DFT results

Compound  Symmetry  Functional  Remark  Result
Au2SnSTe2  P3m1  PBEsol  -  lowest optical phonon frequency at Γ (imaginary shown as negative) -75.95 1/cm
TaNi  P4/nmm, tetragonal  EAM (force field)  without LO-TO splitting  top zone-centre optical mode 232 1/cm